DFT results

1. ScAsO₃ [R3m]: DFT (PBEsol) average volume per atom 14.4 Å³ per atom
2. Zr6CuSn [Pm-3]: DFT (PBEsol) average volume per atom 20.5 Å³ per atom